Computed values

compound, system, functional, remark, gain of s electrons in the atom's sphere (relative to the same atom without the defect)
InGaZnO4 in a low-density amorphous state at 5.53 g/cm³, "In atom (with a share of the trapped electrons; neighbours O at 2.07, 2.10, 2.13 and 2.15 Å; nearest metal In at 3.05 Å; 4.56 Å from the defect) at interstitial H (charge -1; as a hydroxyl; nearest metals Ga at 2.4 Å, Ga at 2.5 Å, Zn at 2.5 Å, Zn at 2.7 Å and In at 2.9 Å)", r²SCAN, "a learned potential made the glass; metals trap two of the electrons, and in HSE06 such forms are almost never as stable as charge +1; includes a lasting rearrangement of the glass", 0.05